Calculated properties

Crystal; Symmetry; Method; Result
MgZnSi; P63mc, hexagonal; r2SCAN meta-GGA; "calculated density 3.87 g cm⁻³; total density of states (TDOS) at EF 0.146 per eV per atom"
Ti2IrCuSn2; I-42d, tetragonal; r2SCAN meta-GGA; atomic volume 19 Å^3/atom
Al4P2S3; Cmc21, orthorhombic; HSE06 hybrid DFT; formation energy -1.0 eV atom⁻¹
Pd5SbAs; P4/mmm, tetragonal; r2SCAN meta-GGA; "hyperbolic bandwidth 0.00 eV; chroma 6; L* 79; a* 0.00; b* 6; lowest plasma energy Ep over electric-field directions 4.65 eV"